crystal, symmetry, system, functional, remark, result
hcp Cd, P63/mmc, -0.75% uniaxial strain along [11-20], DFT-HSE06, -, DOS within ~0.2 eV of E_F 0.242 states/eV per atom
Ba2 Co1 N1 Pd1, "P4/mmm, no. 123", -, DFT-PBEsol, -, DOS within ~0.4 eV of E_F 0.494 states/eV per atom; highest Γ-point phonon frequency of the simulation cell 867.1 1/cm
BaZrF6, Cmme, -, DFT-HSE06, -, computed E_g 8.8 eV
TiPdNiSn, F-43m, -, AM05, -, DOS within ~0.2 eV of E_F 0.651 states/eV per atom; mean carrier speed at the Fermi energy 3.187 10⁵ m/s
Bi2 La4 P1 Sb1, "P2/m, no. 10", -, PET-MAD-S 1.6 (machine-learned potential), -, enthalpy of formation -1.4 eV per atom
Sr2YSbO6, C2/m, -, DFT-PBEsol, -, enthalpy of formation -2.8 eV per atom
Cr1 F6 Sb1, "R-3, no. 148", +4.5% [1-100]/[0001] shear strain, PBEsol+DMFT, -, computed E_g 3.2 eV
Al1 Cu1 Ga1 Ta1, "Pmmm, no. 47", -, PET-MAD-S 1.6 (machine-learned potential), without LO-TO splitting, highest optical phonon frequency at Γ 347 1/cm
Ti4Al3, P6/mmm, +4.5% shear strain between [1-100] and [0001], PBEsol+DMFT, -, largest screened d-shell local moment in the paramagnetic phase 0.157 μ_B; largest instantaneous d-shell magnetic moment 1.655 μ_B; quasiparticle mass enhancement 1/Z 1.194
Al6 Co1 Pd4 Ru1, "I4/mmm, no. 139", -, DFT-PBEsol, -, bulk modulus 181 GPa
Ca1 Cl1 I1, "P3m1, no. 156", -, DFT (LDA), -, volume per atom 31 A^3/atom
CrRh3, Pm-3m, -, DFT-r2SCAN, -, softest optical mode frequency at q = 0 (negative if unstable) 172.2 1/cm